Calculated properties

tetragonal GaInNi6N (space group P4/nmm, No. 129) was studied in PBEsol+DMFT, where its largest lasting moment of a d shell in the paramagnet equals 0.075 μB, its largest instantaneous moment of a d shell equals 1.044 μB and its mass enhancement of the quasiparticles equals 1.436.